Simulation summary

tetragonal RhIrFe₆Ti₈ [I4/mmm, tetragonal] / PET-OMat-S (machine-learned potential) / formation energy from the elements -0.52 eV/atom